Computed values

Task: estimate the r²SCAN result for EuBe3O4 [P-62c].
Answer: volume 10.1 Å³/atom

Task: estimate the LAK result for LiBaP [P-6m2].
Answer: density 3.75 g/cm³ and energy above competing phases 40 meV/atom

Task: estimate the GGA-PBE result for ThTe [P-6m2].
Answer: energy of formation -1.05 eV/atom

Q: What does r²SCAN give for Sr2NbMoO6 [I4/m]?
A: The net moment is 0.00 μB/atom.

Task: estimate the r2SCAN+U result for NaVMoO6 [Cm].
Answer: net moment 0.00 μB/atom

Q: What does GGA-PBE give for Eu2AlF7 [C2/m]?
A: The net moment is 1.40 μB/atom.

Q: What does GGA-PBE give for Sc3SnB4 [P-6m2]?
A: The density is 4.68 g/cm³, the energy above competing phases is 27 meV/atom, the cohesive energy is 5.83 eV/atom and the states at Fermi level is 0.50 per eV per atom.

Task: estimate the r2SCAN+U result for Ba3CoFeO7 [Cm].
Answer: density 5.29 g/cm³ and energy above competing phases 112 meV/atom

Task: estimate the GGA-PBE result for CsCl-type ScAu.
Answer: net moment 0.00 μB/atom

Task: estimate the HSE result for TlAuF6 [R-3m].
Answer: calculated band gap 3.33 eV

Task: estimate the r²SCAN result for Ba2YTaO6 [Fm-3m].
Answer: energy given off on taking up solid Si 0.70 eV per Si atom and mass that the first step takes up as Si 8.1 %

Q: What does vdW-DF-cx give for PoSe2 [P-3m1]?
A: The volume is 28.1 Å³/atom.

Task: estimate the r²SCAN result for NbTeSCl2 [Cm].
Answer: calculated excess of a free layer's least direct gap over its band gap 0.00 eV, depth of a free layer's highest filled level below the vacuum's 5.47 eV, step in the vacuum level across a free layer 0.73 eV, calculated excess of a free layer's band gap over the crystal's 0.22 eV and net moment of a free layer 0 μB per nm²

Q: What does r2SCAN+U give for Pb2FeTaO6 [C2/m]?
A: The energy of formation is -2.08 eV/atom.

Task: estimate the r²SCAN result for ThGe2O6 [C2/m].
Answer: net moment 0.00 μB/atom

Q: What does HSE give for NaLi2Bi [Fm-3m]?
A: The volume is 20.9 Å³/atom.

Task: estimate the r²SCAN result for KCaP [P63/mmc].
Answer: energy of formation -0.86 eV/atom

Task: estimate the r2SCAN+rVV10 result for RbGd3O4F2 [P-3m1] (remark: the magnetic order is undecided).
Answer: largest atomic moment 6.88 μB, magnetisation 0.52 T and lead of parallel spins over the best other order -3 meV per magnetic atom

Task: estimate the HSE result for RbRa2Nb3O10 [Cmc21].
Answer: energy of formation -2.79 eV/atom

Task: estimate the r²SCAN result for TlSn2IrS6 [P63/mcm].
Answer: energy of formation -0.59 eV/atom

Task: estimate the r2SCAN+rVV10 result for PbCdS2 [R-3m].
Answer: energy of formation -0.69 eV/atom

Q: What does r²SCAN give for CsTl3F4 [Cm]?
A: The energy of formation is -2.11 eV/atom.

Q: What does r2SCAN+U give for Ba2Bi2NiO6 [Ccc2]?
A: The calculated band gap is 0.48 eV.

Task: estimate the r²SCAN result for YMgTl [P-62m].
Answer: shear modulus 45 GPa and Young's modulus 108 GPa